According to HSE06, Ge substituting for Pd in TiPd2 in I4/mmm (1 in 18) has a substitution energy of -0.60 eV. At the optB88-vdW level, aluminum-site tin in Al1 Pd3 in I4/mcm, No. 140 (1 out of 8) (remark: doubtful: it includes the strain energy of another functional's geometry) shows a substitution energy of 0.84 eV. At the PET-OMat-S (machine-learned potential) level, tin-site germanium in Mo1 Rh6 Sn1 in P4/mmm, No. 123 (1 out of 4) shows a substitution energy of 0.13 eV. At the r2SCAN+SOC level, gold-site copper in Au1 Ga2 Pd2 in P4/mbm, No. 127 (1 out of 6) (remark: doubtful: it includes the strain energy of another functional's geometry) shows a substitution energy of 0.35 eV. According to HSE06, S substituting for P (site 1 of 2) in AlB3P2As2 in P3m1 (1 in 8) (remark: doubtful: it includes the strain energy of another functional's geometry) has a substitution energy of 1.81 eV. According to AM05, a substitutional carbon dopant (site 6 of 9) in Si in P21/m, No. 11 (1 out of 36) (remark: doubtful: it includes the strain energy of another functional's geometry) has a substitution energy of 1.62 eV. At the optB88-vdW level, lanthanum-site zirconium in La1 Pt2 Y1 in Amm2, No. 38 (1 out of 6) (remark: doubtful: it includes the strain energy of another functional's geometry) shows a substitution energy of 0.44 eV. According to PBEsol, selenium-site antimony in stannite Cu2ZnGeSe4 in I-42m, No. 121 (1 out of 16) (remark: doubtful) has a substitution energy of 1.24 eV. At the PBEsol level, strontium-site lead (12-fold site) in Ruddlesden–Popper Sr3Ti2O7 in I4/mmm, No. 139 (1 out of 12) shows a substitution energy of 4.44 eV. At the r2SCAN level, Pb substituting for Sb in InSbTe2 in P4/mmm (1 in 8) shows a substitution energy of -0.61 eV. At the r2SCAN level, scandium-site tungsten (12-fold site) in Pd4 Sc5 Si6 in C2/m, No. 12 (1 out of 10) shows a substitution energy of 3.10 eV. According to PET-OMat-S (machine-learned potential), Nb substituting for Si in Ti3C2Si in P63/mmc (1 in 8) has a substitution energy of 1.91 eV. At the WC level, Bi substituting for Te (6-fold site) in CsYZnTe3 in Cmcm (1 in 18) (remark: doubtful: it includes the strain energy of another functional's geometry) shows a substitution energy of 2.16 eV. At the N12 level, silver-site lithium in Ag2 Ca1 In5 in Immm, No. 71 (1 out of 6) (remark: doubtful: it includes the strain energy of another functional's geometry) shows a substitution energy of -0.24 eV. According to PET-OMAD-S (machine-learned potential), silicon-site arsenic (5-fold site) in Ca2 Ga1 Pt7 Si3 in I-4m2, No. 119 (1 out of 6) has a substitution energy of 0.82 eV. At the PBEsol level, Te substituting for Cl in Sb4O5Cl2 in P21/c (1 in 8) shows a substitution energy of 2.72 eV. At the r2SCAN level, oxygen-site hydrogen in cubic SrTiO3 (1 out of 24) shows a substitution energy of 4.40 eV. At the vdW-DF3-opt2 level, zirconium-site yttrium in Ba3 O9 Ta1 Zr2 in P-3m1, No. 164 (1 out of 4) (remark: doubtful: it includes the strain energy of another functional's geometry) shows a substitution energy of -0.63 eV. According to PBEsol, germanium-site chromium in chalcopyrite ZnGeAs2 (1 out of 8) has a substitution energy of 1.29 eV. At the HSE06 level, Si substituting for Al (site 1 of 3) in InAl5 in P4/mmm (1 in 20) (remark: doubtful) shows a substitution energy of 0.41 eV. At the PET-OMat-S (machine-learned potential) level, iridium-site cobalt in Ir2 Ta1 Zr1 in P4/mmm, No. 123 (1 out of 16) shows a substitution energy of 1.01 eV. At the LDA level, Pd substituting for Ni in W2RuNi in P4/mmm (1 in 8) (remark: doubtful: it includes the strain energy of another functional's geometry) shows a substitution energy of 0.12 eV. According to r2SCAN-L, V substituting for Nb (site 1 of 3) in Ta5Nb3C2N2 in P3m1 (1 in 12) (remark: doubtful: it includes the strain energy of another functional's geometry) has a substitution energy of 0.34 eV. At the HSE06 level, cadmium-site copper in Cd1 Mg1 O4 Zn2 in I-4, No. 82 (1 out of 5) (remark: doubtful: it includes the strain energy of another functional's geometry) shows a substitution energy of 1.26 eV.